Simulation summary

Al3Au2Hf2RhZr (Amm2) by HSE06 → density of states N(E) averaged over approximately EF ± 0.4 eV 0.384 states/eV per atom
S4SeSn2TeTi (Cm) by rMS-RPBEl (remark: doubtful: it includes the strain energy of another functional's geometry) → excess enthalpy over a mechanical mixture of C2/m Sn2TiS4Se2 and C2/m Sn2TiS4Te2 -7.671 meV atom⁻¹
Sc8Pt6SnGe (Fmm2) by PET-OMat-S (machine-learned potential) → volume 19 Å3/atom
Ge3PS4Y8 (R-3m), neutral phosphorus self-interstitial (P_i), 32-atom cell, from the pure elements by r2SCAN+SOC (remark: doubtful: it includes the strain energy of another functional's geometry) → defect formation enthalpy ΔHf 1.2 eV
CoCu2Ni3 (P-3m1), (0001) slab, 6.1 Å film by r²SCAN → E_surf 2.3 J m-2
trichromium silicide (Pm-3n), manganese dopant on a chromium site (MnCr), 1 in 24 by GGA-PBEsol → substitutional energy 0.0 eV
La2Se3 (P21/m), (100) surface, 8.2 Å film by HISS → calculated energy gap 2.4 eV; vs expt.: bulk La2Se3 (I-43d): band gap = 2.3 eV
strontium scandate (Fd-3m), tin dopant on a scandium site (SnSc), 1 in 8 by PET-OMat-S (machine-learned potential) → substitutional energy 5.9 eV
Sn4GeSi7 (P1), Bi substituting for Sn (site 2 of 4), 1 in 12 by LDA (remark: doubtful: it includes the strain energy of another functional's geometry) → substitutional energy 0.8 eV
Cu8As (I4/mmm), (110) surface, 10.8 Å film by LDA → WF 4.8 eV
Al3Ge2NiY3 (P-62m), (10-10) slab, 6.0 Å film by r2SCAN+rVV10 → calculated energy gap 0.0 eV
BiSb3Se6 (P2_1/m), bromine dopant on a selenium site (BrSe) (site 4 of 6), 1 in 24 by GGA-PBEsol (remark: doubtful) → substitutional energy -0.1 eV
CoGaMo (F-43m), iridium dopant on a cobalt site (IrCo), 1 in 8 by GGA-PBEsol → substitutional energy 0.1 eV
BaFe2Se4 (I4/m) by r²SCAN (remark: not the ground state; doubtful) → density of states N(E) averaged over approximately EF ± 0.2 eV 0.876 states/eV per atom
Co2LaY (C2), iridium dopant on a cobalt site (IrCo) (site 1 of 2), 1 in 14 by SCAN+rVV10 → density of states N(E) averaged over approximately EF ± 0.4 eV 1.073 states/eV per atom
ZnO (Pnma), (001) surface, 7.8 Å film by HSEsol → E_vac − E_VBM 6.3 eV; vs expt.: ZnO (P63mc): ionisation energy = 7.92 eV
vanadium disilicide (I4/mmm), lead dopant on a silicon site (Pb_Si), 1 in 18 by HSE06 → substitutional energy 3.7 eV
PoRa (Fm-3m) by GGA-PBEsol → static εr 14
Ru3Sc2Si3Ti (Amm2) by GGA-PBEsol → density of states N(E) averaged over approximately EF ± 0.2 eV 0.369 states/eV per atom, Hill shear modulus 101.8 GPa, E_VRH 258.0 GPa, Poisson's ratio (Voigt–Reuss–Hill average) 0.267, longitudinal wave speed cL in a polycrystal 6.955 km s⁻¹, shear sound speed (polycrystalline) 3.924 km s⁻¹
RbNa2NiO2 (I4/mmm), (100) surface, 4.6 Å film by HISS (remark: doubtful: this k-mesh is coarse for a metal) → E_vac − E_VBM 3.3 eV
SO3 (P21/c), P substituting for O (site 2 of 3), 1 in 24 by rVV10 (remark: doubtful: the cells may differ in a second way, such as a distortion that only some of them made, so their differences needn't come from the stated change) → substitutional energy 3.8 eV
Al3CuGa2Y3 (P-62m) by r²SCAN → calculated energy gap 0.0 eV
AgAl3Y2Zn4 (P-4m2), neutral aluminum vacancy (VAl) (4-fold site), 30-atom cell by r²SCAN → mean radial displacement of the defect's first coordination shell (positive outward) -0.660 Å, largest displacement magnitude among host-lattice atoms 2.421 Å
diiron carbide (Pbcm), (010) slab, 4.9 Å film by r²SCAN → mean nearest-neighbour (NN) spacing 1.887 Å, slab thickness d between the centres of the outermost atoms 4.226 Å, smallest interatomic separation 1.830 Å